C5N4 (R3c), at 3 GPa
functional: HSE06+D3
relative change in volume ΔV/V0: -17.80 %

Ti2Pt3S4Se6 (P3m1), at 2 GPa
functional: r2SCAN+D3(BJ)
relative change in volume ΔV/V0: -5.080 %

L10 iron platinum (P4/mmm), at 4 GPa
functional: DFT (PBEsol)
relative change in volume ΔV/V0: -1.621 %

Ba2Sc2O5 (P4/mmm), at 6 GPa
functional: HSE06 hybrid DFT
relative change in volume ΔV/V0: -4.666 %